Simulation summary

| formula | case | functional | remark | result |
|---|---|---|---|---|
| amorphous InGaZnO4 of low density (4.75 g/cm³) | O atom (bonded to 1 In, 2 Ga and 1 Zn; to 1 In and 2 Ga without the defect; 3.03 Å from the defect) at an O vacancy (charge +2; the missing O was bonded to 1 In and 2 Ga; nearest metals In at 2.5 Å, Ga at 2.6 Å, Ga at 2.8 Å, Zn at 3.3 Å and Zn at 3.3 Å) | LAK on r2SCAN geometries | such values missed their lab check; a learned potential made the glass | quadrupole coupling C_Q of ¹⁷O -3.60 MHz |
| α-cristobalite SiO2(101) with 4.9 single silanols per nm² | Si atom (in SiH3; bonded to 3 H, and to O of the surface) of the adsorbed product of the step O-H* + Si2H6 → O-SiH3* + SiH4, coverage 0.61 per nm² | HSE06 ΔSCF on r2SCAN+rVV10 geometries | its lab check passed, but had no case like this; the product may have lower forms | core-level Si 2p3/2 binding energy (from the vacuum level of the adsorbate-free surface, calibrated to one measured line) 107.42 eV; core-level Si 2p3/2 binding-energy shift (relative to the substrate's own line) -1.27 eV |